Calculated properties

PbSr2BaBr8 in #47; r2SCAN shifted to the HSE06 gap with spin–orbit coupling; refractive index extrapolated to infinite wavelength: 1.94; optical permittivity ε_opt: 3.76; index of refraction at 589 nm: 2.01; Δn (long-wavelength limit): 0.009; double refraction for 589 nm light: 0.011; Abbe's number: 18
LaYCl6 in R-3; r2SCAN+rVV10 shifted to the HSE06 gap; refractive index extrapolated to infinite wavelength: 1.76; optical permittivity ε_opt: 3.11; index of refraction at 589 nm: 1.79; Δn (long-wavelength limit): 0.002; double refraction for 589 nm light: 0.003; Abbe's number: 39
OsFrF6 in #166; r2SCAN shifted to the HSE06 gap; refractive index extrapolated to infinite wavelength: 1.56; optical permittivity ε_opt: 2.44; index of refraction at 589 nm: 1.58; Δn (long-wavelength limit): 0.013; double refraction for 589 nm light: 0.013; Abbe's number: 45
PbZn(SeO4)2 in R-3; r2SCAN shifted to the HSE06 gap; refractive index extrapolated to infinite wavelength: 1.93; optical permittivity ε_opt: 3.74; index of refraction at 589 nm: 1.97; Δn (long-wavelength limit): 0.054; double refraction for 589 nm light: 0.058; Abbe's number: 38
HfTeSe4 in #12; r2SCAN+rVV10 shifted to the HSE06 gap; refractive index extrapolated to infinite wavelength: 3.85; optical permittivity ε_opt: 14.8; index of refraction at 589 nm: 4.97; Δn (long-wavelength limit): 1.014; double refraction for 589 nm light: 1.784; direct absorption onset at α = 1 μm⁻¹: 1.23 eV
CsICl2 in R-3m; r2SCAN+rVV10 shifted to the HSE06 gap; refractive index extrapolated to infinite wavelength: 1.65; optical permittivity ε_opt: 2.74; index of refraction at 589 nm: 1.70; Δn (long-wavelength limit): 0.472; double refraction for 589 nm light: 0.551; direct absorption onset at α = 1 μm⁻¹: 3.95 eV
6H-cadmium diiodide in #156; r2SCAN+rVV10 shifted to the HSE06 gap; refractive index extrapolated to infinite wavelength: 2.23; optical permittivity ε_opt: 4.99; index of refraction at 589 nm: 2.34; Δn (long-wavelength limit): 0.028; double refraction for 589 nm light: 0.029; Abbe's number: 15; vs experiment: CdI2 (phase not stated): refractive index 2.7 (at 600 nm), electronic permittivity 4.6 (in the basal plane, infrared reflectivity), size of the birefringence 0.2 (single crystal, at 650 nm, approximate, uniaxial negative)
Rh3CoNa4O8 in #166; r2SCAN+U shifted to the HSE06 gap; refractive index extrapolated to infinite wavelength: 2.27; optical permittivity ε_opt: 5.14; index of refraction at 589 nm: 2.38; Δn (long-wavelength limit): 0.322; double refraction for 589 nm light: 0.383; Abbe's number: 14